formula & space group & system & functional & remark & result \\
\hline
ScGa₂AlO₆ & Cm & - & DFT-PBE & - & ρ 4.570 g/cc; mean nearest-neighbour distance 1.892 Å; unit-cell edge length a 12.52 Å; lattice parameter b 3.099 Å; unit-cell edge length c 5.920 Å; conventional unit cell angle β 103.4 ° \\
Ti4W3IrSi8 & Pm & +3% uniaxial strain along [010] & DFT-PBEsol & - & unit-cell edge length a 5.853 Å; lattice parameter b 4.085 Å; unit-cell edge length c 9.548 Å; ρ 8.438 g/cc; mean nearest-neighbour distance 2.483 Å; shortest Ir–neighbor distance in the first coordination shell 2.501 Å \\
PbHgTe₂ & R-3m & - & DFT-PBE & without LO-TO splitting & highest phonon wavenumber at q = 0 (without LO–TO splitting) 98 cm^-1 \\
HfMo₂SnO₈ & P-4m2 & - & DFT-PBE & - & density of states within about 0.4 eV of the Fermi energy 0.085 states/eV per atom; near-E_F spin polarization 12.39 % \\